Crystal; Space group; System; Functional; Remark; Result
AuCuInSn₃; P3m1; neutral vacancy on the gold sublattice (VAu) (next to 1 Au, 1 In and 6 Sn), 36-atom cell; DFT (r2SCAN); -; density of states within about 0.4 eV of the Fermi energy 0.391 states/eV per atom
InTaO₄; I4₁md; neutral antisite tantalum on the indium sublattice (TaIn), 24-atom cell; hybrid DFT (HSE06); doubtful: the moment doesn't fit the electron count, so bands are partly filled on this k-mesh; "calculated largest E_g near the Fermi energy 2.934 eV; calculated occupied-unoccupied gap 0.000 eV; net spin magnetisation per cell 1.499 μB; largest local spin magnetic moment μ_spin 0.758 μB"
Rb₂H₂SeO₂Cl₄; Cmc2₁; nitrogen replacing oxygen (NO) (3-fold site), 1 in 8; r2SCANh; doubtful: the cell's symmetry or starting geometry may have kept it from a lower structure; "calculated largest E_g near the Fermi energy 3.069 eV; calculated occupied-unoccupied gap 0.579 eV; largest local spin magnetic moment μ_spin 0.198 μB"
SnGe₄; C2/m; antimony replacing tin (SbSn), 1 in 6; HISS; -; density of states within about 0.4 eV of the Fermi energy 0.173 states/eV per atom
YNi₄GaAl₂; R-3m; (10-10) surface, 3.5 Å film; HSEsol; -; work function 3.58 eV
V₇Ni₆; R-3m; iron replacing vanadium (Fe_V) (6-fold site), 1 in 28; DFT (r2SCAN); -; "cell length a 4.634 Å; length of lattice vector c 24.83 Å; average bond length at the dopant site (6 nearest neighbors) 2.366 Å; change in average atomic volume -0.544 %"
Al₅As₃Se₃; Pm; neutral vacancy on the aluminum sublattice (VAl) (next to 4 As), 33-atom cell; r2SCAN+rVV10; doubtful: the moment doesn't fit the electron count, so bands are partly filled on this k-mesh; "net spin magnetisation per cell 2.673 μB; largest local spin magnetic moment μ_spin 0.279 μB"
Zr2VAl3; R-3m; neutral Al-on-Zr antisite, 24-atom cell; r2SCAN+D3(BJ)-ATM+SOC; -; density of states within about 0.4 eV of the Fermi energy 0.728 states/eV per atom
NiAl₃; Pnma; mercury replacing aluminum (HgAl) (3-fold site), 1 in 24; DFT-PBEsol; -; ΔE_sub 0.95 eV
Rh8Cu; I4/mmm; -; hybrid DFT (HSE06); -; density of states within about 0.2 eV of the Fermi energy 1.090 states/eV per atom
IrAsTe; P2₁3; selenium replacing arsenic (SeAs), 1 in 8; DFT (r2SCAN); -; ΔE_sub 0.90 eV
Ba₃LaFe₂O₉; P-3m1; neutral vacancy on the iron sublattice (VFe), 30-atom cell, from the pure elements; r2SCAN+rVV10; -; energy of formation 8.36 eV
HfNb₅C₃N₃; P3m1; zirconium replacing hafnium (ZrHf), 1 in 4; hybrid DFT (HSE06); -; density of states within about 0.4 eV of the Fermi energy 0.238 states/eV per atom
Hf2MnIr; Fm-3m; neutral Mn vacancy, 32-atom cell, from the pure elements; hybrid DFT (HSE06); doubtful: it includes the strain energy of another functional's geometry; energy of formation -0.32 eV
L10 NiFe; -; germanium replacing iron (GeFe), 1 in 16; BEEF-vdW; -; "density of states within about 0.4 eV of the Fermi energy 0.744 states/eV per atom; spin polarization near the Fermi level -49.52 %; net spin magnetisation per cell 48.95 μB; largest local spin magnetic moment μ_spin 2.664 μB"
laitakarite (Bi₄Se₃); -; gold replacing bismuth (AuBi) (3-fold site), 1 in 16; r2SCAN+D3(BJ); -; "cell length a 4.205 Å; length of lattice vector c 42.10 Å; average bond length at the dopant site (3 nearest neighbors) 2.791 Å; change in average atomic volume 0.325 %"
RuCu₃Al₄; P4/mmm; -; DFT-PBEsol; -; density of states within about 0.4 eV of the Fermi energy 0.342 states/eV per atom
LaCuO₃; R-3c; silver replacing copper (AgCu), 1 in 8; DFT-PBEsol; -; density of states within about 0.4 eV of the Fermi energy 0.263 states/eV per atom
RbKAuP; Amm2; silicon replacing phosphorus (SiP) (4-fold site), 1 in 8; DFT-PBEsol; -; "net spin magnetisation per cell 1 μB; largest local spin magnetic moment μ_spin 0.159 μB"
Ba₆Ga₅O; R-3c; -; DFT (r2SCAN); doubtful: the average over energy may be far from the value at the Fermi level itself, and can even change the other way; density of states within about 0.4 eV of the Fermi energy 0.454 states/eV per atom
EuAg4In8; C2/m; Au substituting for Ag, 1 in 8; HSEsol; -; "density of states within about 0.4 eV of the Fermi energy 0.281 states/eV per atom; spin polarization near the Fermi level 0.43 %; net spin magnetisation per cell 14.16 μB; largest local spin magnetic moment μ_spin 7.017 μB"
Ru4Co3Au2; Fmm2; -; HSEsol; "not the ground state; doubtful: it relaxed to a cell whose proportions differ from the given one's by over 8%"; volume 13.8 Å³/atom
Co₂Pt₅Ni₅; C2/m; neutral nitrogen interstitial defect (Nᵢ), 36-atom cell; r2SCAN+rVV10; doubtful; net spin magnetisation per cell 29.3 μB
TiRu₆Al₅; C2/m; indium replacing aluminum (InAl) (site 1 of 3), 1 in 15; vdW-DF2; doubtful: it includes the strain energy of another functional's geometry; ΔE_sub 2.46 eV